Q: What does r2SCAN give for H_i in amorphous InGaZnO4 (mean of O bonded to 1 Ga and 2 Zn) (remark: a learned potential made the glass; not checked against measurements)?
A: The E − ⟨E⟩ over O sites at q = +1 is -0.28 eV.

Q: What does r²SCAN+rVV10 give for the band of the symmetric Si-Cl stretch of Cl bonded to Si (mixed with the motion of the slab's own bonds; skeletal bend at Si bonded to three Cl and O; one mode per cell) at the reacting site before the step O-H* + O-SiCl3* → (O)2SiCl2* + HCl (earlier: SiCl4 binds at O-H and loses Cl as HCl) on a-SiO2 surface at a coverage of 4.1 OH/nm² (supercell cross-section 1.5 nm²) (remark: not checked against measurements; one small patch, and a learned potential made the glass; less sure, as it couples to atoms that were held)?
A: The integrated IR absorption intensity per cell, polarised along the surface normal is 15 km/mol.

Task: estimate the transition-state theory on rev-vdW-DF2//r²SCAN+rVV10 result for the reaction AlEt3 → AlEt2* + Et* (AlEt3 = triethylaluminium) on bare Ru(0001) surface (A = 1.01 nm², P = 10 Pa) (remark: this method missed its lab check on sticking probabilities; an upper limit; no saddle was found; other bonds change too).
Answer: log10 of the net rate per site in s⁻¹ at 150 °C, ignoring competing reactions 4.4, log10 of the net rate per site in s⁻¹ at 250 °C, ignoring competing reactions 4.3, log10 of the net rate per site in s⁻¹ at 350 °C, ignoring competing reactions 4.3 and log10 of the net rate per site in s⁻¹ at 450 °C, ignoring competing reactions 4.0

Q: What does rev-vdW-DF2//r²SCAN+rVV10 give for the etch step *Co + *Cl → CoCl(g) (the Co is an adatom, and takes Cl from the terrace) on Co(0001) with 1.2 Cl per nm² on its terrace (0.84 nm² cell) (remark: not checked against measurements; the open-shell product is less sure)?
A: The ΔE_rxn including desorption of the products is 3.91 eV and the energy of the desorbed gaseous product relative to its adsorbed state is 3.65 eV.

Task: estimate the HSE06 ΔSCF on r²SCAN+rVV10 geometries result for a C atom (bonded to H, O and 2 C) of intact adsorbed AlMe2(OiPr) on hydroxylated monoclinic HfO2(-111), with 2.3 terminal OH and 2.3 bridging OH per nm² (coverage 0.76 per nm²) (remark: not checked against measurements).
Answer: carbon 1s core-electron binding energy shift (ΔCEBE) relative to C bonded to H, O and 2 C in gaseous (CH3)2AlOCH(CH3)2 -0.83 eV